Computed values

Calculations on thermal Mo ALD on Mo(110) with MoCl4 as precursor and AlH3(N(CH3)3) as co-reactant (doses: 10 Pa for 2 s then 100 Pa for 10 s, with 5 s purges) with a mean-field microkinetic model on rev-vdW-DF2 (worse than guessing on published processes) (remark: this model missed its lab check; saturation is unsure, as dense layers rebuild the surface; by-products leave only because the model's crowding weakens their binding; the cycles deposit an excess of the co-reactant's metal, off the film's composition, with solid MoC favoured; the co-reactant alone keeps depositing its own metal) yield a net Mo gain per ALD cycle at a substrate temperature of 200 °C of 27 atoms/nm². With a mean-field microkinetic model on optB88-vdW//rev-vdW-DF2 (worse than guessing on published processes), we obtain for thermally activated (plasma-free) ALD of MoSi2 on tetragonal MoSi2(112) with Si termination, half-cycles in the order MoCl5, SiH3CH3 (doses: 10 Pa for 2 s then 100 Pa for 10 s, with 5 s purges) (remark: this model missed its lab check; some by-products' volatility is assumed; saturation is unsure, as dense layers rebuild the surface; etching; that may be false, as this functional puts deposition too far uphill; the amount may depend on the film's assumed reach) a net Mo gain per ALD cycle at a substrate temperature of 200 °C of -2.5 atoms/nm², a net Si gain per ALD cycle at a substrate temperature of 200 °C of -5.0 atoms/nm², a net Mo gain per ALD cycle at a substrate temperature of 300 °C of -5.0 atoms/nm² and a net Si gain per ALD cycle at a substrate temperature of 300 °C of -10 atoms/nm². Calculations on thermal ALD of Mo3Si on Si-terminated Mo3Si(110) from MoH2Cp2, then SiH3CH3 (doses: 10 Pa for 2 s then 100 Pa for 10 s, with 5 s purges) with a mean-field microkinetic model on optB88-vdW//rev-vdW-DF2 (worse than guessing on published processes) (remark: this model missed its lab check; growth from the precursor alone may be false; the model has no sink for the precursor's carbon, so any that stays limits growth; no growth of Mo3Si, with solid SiC favoured; that may be false, as this functional puts deposition too far uphill) yield a net Mo gain per ALD cycle at a substrate temperature of 300 °C of 0.00 atoms/nm² and a net Si gain per ALD cycle at a substrate temperature of 300 °C of 0.00 atoms/nm².